Within r²SCAN, O₇Pt₂Tl₂ in Fd3̄m, No. 227 is found to have a net magnetization of 0.00 Bohr magnetons per atom. The dilute limit of Zr doping in C₂Hf₂Nb in C2/c, No. 15 was studied in r²SCAN, where its dilute heat of solution of Zr equals -0.42 eV, its solution energy of Zr referenced to its chemical potential at saturation equals -0.11 eV and its ΔV per Zr atom equals 1.2 Å^3. Within r²SCAN, LiGaO2 in Pna21 is found to have an elastic shear modulus of 50 GPa and a Young's modulus E of 129 GPa. Within r²SCAN, N₅Na₃W₂ in I4₁, No. 80 is found to have a net magnetization of 0.00 Bohr magnetons per atom. The (211) face of CaSn₃ in Pm3̄m, No. 221 was studied in r²SCAN, where its work function φ equals 3.65 eV. Ca₇MgO₃₂Sr₂₄ in R3m, No. 160 was studied in PBE0, where its crystal density equals 4.63 g/cc and its energy relative to competing phases equals 53 meV per atom. Within r²SCAN, the (0001) surface of VMoC in P3m1 is found to have a surface energy per unit area of 2.71 J/m². The (211) face of In₄LiPd in I4/mcm, No. 140 was studied in r2SCAN+rVV10, where its surface energy per unit area equals 0.80 J/m². Within LDA, Ge₇Ti₄Zn in I4̄m2, No. 119 is found to have a net magnetization of 0.00 Bohr magnetons per atom. Within r²SCAN, Co₄FeGa₂V in R3̄m, No. 166 is found to have a ΔE for the lowest-energy site swap of two unlike atoms of 0.64 eV. BeHg₃S₄ in I4̄2m, No. 121 was studied in r2SCAN+rVV10, where its elongation of the equilibrium crystal habit equals 1, its degree of flatness of the equilibrium particle shape equals 1.17, its percentage of total facet area from the dominant form in the equilibrium morphology equals 59 %, its surface energy weighted by Wulff facet area fractions equals 0.45 J/m², its energy of formation of a 5 nm nanocrystal equals -0.358 eV/atom and its sphericity of the Wulff shape equals 0.92. Within r²SCAN, Ba2Ta5O9 in P4/mmm is found to have an elongation of the equilibrium crystal habit of 1, a degree of flatness of the equilibrium particle shape of 1.217, a percentage of total facet area from the dominant form in the equilibrium morphology of 33 %, a surface energy weighted by Wulff facet area fractions of 1.44 J/m², an energy of formation of a 5 nm nanocrystal of -2.671 eV/atom and a sphericity of the Wulff shape of 0.90. As₂BaO₈Zr in C2/m, No. 12 was studied in r2SCAN+rVV10, where its crystal density equals 4.49 g/cc, its energy relative to competing phases equals 4 meV per atom and its energy of cohesion equals 5.52 eV/atom. O₈Sr₃Ti₃ in P4/mmm, No. 123 was studied in r²SCAN, where its V/N equals 12.7 Å3/atom. CoIr₃ in I4/mmm, No. 139 was studied in r²SCAN, where its formation energy per atom equals 0.00 eV/atom. The (010) surface of GaAlTe3 in Cc was studied in r²SCAN (remark: on (010), nearest to Al and Te), where its r2SCAN activation energy for dissociation of adsorbed H₂ equals 0.94 eV, its H₂ dissociation barrier starting from the gas-phase molecule at the r2SCAN level equals 0.877 eV, its H₂ dissociated-state energy with the fragments next to each other (r2SCAN meta-GGA) equals 0.74 eV and its ETS for H₂ dissociation in r2SCAN equals 0.88 eV. Co₄FeNi₄ in I4/mmm, No. 139 was studied in r²SCAN, where its largest local moment equals 2.97 μB, its saturation magnetization equals 1.54 T, its spin polarization ratio at the Fermi energy (absolute value) equals 73 % and its energetic preference for ferromagnetism over the lowest-lying alternative ordering equals 123 meV per magnetic atom. Within the study of a defect in DD-RSH-CAM (on r2SCAN+rVV10's structures), interstitial Cl in Al2SbAs in P-4m2 is found to have a depth of the defect donor level below the conduction band edge (DD-RSH-CAM functional) of 0.70 eV, a DD-RSH-CAM acceptor transition level of the defect relative to the valence band maximum of 0.72 eV and a depth of the deepest CTL from the closest band edge (DD-RSH-CAM functional) of 0.70 eV. Within r2SCAN, with faces that a learned potential relaxed and DFT didn't, Bi₂O₂Te in I4/mmm, No. 139 is found to have a nanoparticle formation energy ΔEf at a size of 5 nm, using slab models relaxed only with a machine-learned interatomic potential of -0.862 eV/atom. Within the study of a defect in DD-RSH-CAM (with r2SCAN+rVV10's lattice and size correction), the Pᵢ defect in CdTe₄Zn₃ in P4̄3m, No. 215 is found to have a depth of the defect donor level below the conduction band edge (DD-RSH-CAM functional) of 1.18 eV, a DD-RSH-CAM acceptor transition level of the defect relative to the valence band maximum of 1.32 eV and a depth of the deepest CTL from the closest band edge (DD-RSH-CAM functional) of 1.18 eV. ScZr2NbC4 in R-3m was studied in r²SCAN, where its theoretical electronic band gap equals 0.00 eV. Within r²SCAN, Ca3Pd2 in R-3 is found to have a crystal density of 4.29 g/cc, an energy relative to competing phases of -20 meV per atom, an energy of cohesion of 3.52 eV/atom and an electronic density of states at the Fermi level N(EF) of 0.37 per eV per atom. Within HSE, Cd2Sb2O7 in Fd-3m is found to have a theoretical electronic band gap of 2.34 eV. Sr3Ge2B6O16 in P-1 was studied in r²SCAN, where its bulk modulus B0 equals 92 GPa.